Calculations on Sn on Zr's site in monoclinic ZrO2 in P21/c (charge +1, spin 1/2, about C1 symmetry, nucleus: Zr with 7 O at 2.05 to 2.27 Å, 2.27 Å from the atom with the most spin) with DFT-HSE06 (remark: the isotropic part lacks core polarization) yield a ⁹¹Zr anisotropic hyperfine coupling constant b (A∥ = a + 2b) of 0.55 MHz.